Computed values

A Ga atom (bonded to 3 N at 1.96 to 2.01 Å; 1.9 Å from the defect's centre; 1.6 Å into the Al0.25Ga0.75N from the interface at the Ga face (0001) of GaN) at an N vacancy (charge 0; spin moment 1 μB; 1.0 Å into the Al0.25Ga0.75N from the interface at the Ga face (0001) of GaN) in a stack of pseudomorphic Al0.25Ga0.75N on GaN(0001) was studied in PBEsol ΔSCF on HSE06 geometries (remark: atoms' shifts narrowly missed their lab check; one small model of the interface; the alloy is an ordered stand-in; includes this model's interface dipole), where its ΔE_init(Ga 2p) relative to the mean binding energy inside defect-free GaN equals 0.44 eV and its Ga 2p CLS, final-state term (zero at the mean line inside defect-free GaN) equals -0.55 eV.